Calculated properties

According to DFT (r2SCAN), Mg₂Cd₃SSe₄ (R3m) has a density of 4.494 g/cm³, a mean distance to the nearest neighbour of 2.582 Å, a lattice constant a of 4.249 Å, a lattice constant c of 52.03 Å and a mean distance from the Mg site to its 4 nearest neighbours of 2.583 Å.

At the DFT (r2SCAN) level, magnesium antimonide (Mg₃Sb₂) (P3̄m1) (+0.5% uniaxial strain along [0001]) shows a mean transverse strain of -0.086 %.